| Compound | Symmetry | Case | Theory | Remark | Result |
|---|---|---|---|---|---|
| MgBe₈Cd₇Si₁₆As₃₂ | I4̄, #82 | - | r²SCANh | - | computed VBM–CBM gap 1.95 eV |
| FeSi₃₁B₁₆P₁₆ | C2, #5 | - | r2SCAN meta-GGA | - | volume per atom 15.1 A^3/atom |
| NbW₂B₄ | Immm, #71 | - | r2SCAN meta-GGA | - | modulus of elasticity in shear 220 GPa; elastic modulus 542 GPa |
| Be₂Sn₂As₃P | C2, #5 | (111̄) slab | r2SCAN meta-GGA | - | surface formation energy 0.86 J/m2 |
| NaCrTe2 | P-3m1 | - | r2SCAN meta-GGA | - | density 5.20 g/cm³; formation energy with respect to competing phases -48 meV per atom; cohesive energy Ec 3.04 eV per atom |
| Zn3BeTe4 | P-43m | - | evGW0 | - | computed VBM–CBM gap 3.16 eV |
| BaNd₂ZnO₅ | I4/mcm, #140 | - | r2SCAN meta-GGA | - | K0 129 GPa |
| Ag2HgSe2 | P21/c | - | r2SCAN meta-GGA | - | computed VBM–CBM gap 0.49 eV |
| AgHgO₂ | C2/m, #12 | neutral Vac_O, O-rich | r2SCAN meta-GGA | - | formation enthalpy 1.00 eV |
| SrW₅B₁₈ | P3m1, #156 | dilute Sr dopant | r2SCAN meta-GGA | with the Sr on B | solution energy E_sol of the solute 5.20 eV; dopant solution energy at the solubility limit 8.00 eV; ΔV per solute atom 12.9 Å3; solute-vacancy binding energy 1.55 eV |
| TiNb₃O₆ | R3̄, #148 | - | DD-RSH-CAM with spin-orbit coupling | - | computed minimum direct energy gap less the fundamental gap with the dielectric-dependent range-separated hybrid DD-RSH-CAM 0.22 eV |
| LaPt₅Si₃ | Cmcm, #63 | - | r2SCAN meta-GGA | - | volume per atom 17.3 A^3/atom |
| ZrGe₂O₆ | P3̄1m, #162 | (101̄1) slab | r²SCAN+rVV10 | - | electron affinity at the semilocal level 3.91 eV; ionisation energy I at the semilocal level 8.08 eV |
| Li2ZnBr4 | Pnma | - | r²SCAN+rVV10 | - | heat of formation -1.43 eV per atom |
| V₂Rh₅Ge | Pbam, #55 | (100) slab | r2SCAN meta-GGA | - | surface formation energy 2.20 J/m2 |
| Tl₂GeSe₃ | P1̄, #2 | - | r2SCAN meta-GGA | - | heat of formation -0.45 eV per atom |
| LiB₆C | Amm2, #38 | start: r²SCAN | G0W0@r²SCAN | - | G0W0-corrected r2SCAN minimum direct band gap 2.66 eV; r2SCAN-based G0W0 direct–fundamental gap difference 0.20 eV |
| Zr₂F | P4₂/mnm, #136 | no spin | r2SCAN meta-GGA | - | volume per atom 17.5 A^3/atom |
| BaSeO₃ | P2₁/m, #11 | - | r²SCAN+U ΔSCF, scaled to measurement | - | est. first 4f-to-5d transition energy of Ce(III) in absorption 3.91 eV |
| SrCu | Pm-3m | (110) surface | r²SCAN+rVV10 | - | surface formation energy 0.61 J/m2 |
| La₂Ni₂In | Pbam, #55 | - | r²SCAN+rVV10 | - | modulus of elasticity in shear 27 GPa; elastic modulus 71 GPa |
| Cu₂CdGeTeS₃ | Cm, #8 | - | HSE06 hybrid DFT | - | computed lowest direct bandgap 1.24 eV; computed band gap including spin-orbit coupling 1.19 eV |
| Pd₂Zn | I4/mmm, #139 | neutral Vac_Pd | r²SCAN with the RPA's correction | - | RPA-corrected palladium vacancy formation energy 1.61 eV |
| BaSb₂ | P2₁/m, #11 | - | r²SCAN+rVV10 | - | computed VBM–CBM gap 0.00 eV |
| MgSc2Te4 | Fd-3m | - | HSEsol | - | heat of formation -1.33 eV per atom |
| MgPd₂In₃ | Cmcm, #63 | (001) slab | r2SCAN meta-GGA | - | surface formation energy 0.90 J/m2 |
| Sn₃GeO₈ | Immm, #71 | - | HSE06 hybrid DFT | - | net spin moment 0.00 μB per atom |
| Zr26FeP27 | Fm-3m | - | r2SCAN meta-GGA | - | volume per atom 18.4 A^3/atom |
| BiSb24As7S48 | Cm | - | r²SCAN+D4 | - | heat of formation -0.28 eV per atom |
| Na₂Ca₃Si₃O₁₀ | C2/c, #15 | (111̄) slab | r2SCAN meta-GGA | - | surface formation energy 1.11 J/m2 |
| SmNiZn₂ | Cmcm, #63 | - | r2SCAN meta-GGA | - | volume per atom 17.2 A^3/atom |
| Ba2CuO3 | Immm | - | r²SCAN+U | - | density 6.27 g/cm³; formation energy with respect to competing phases -24 meV per atom |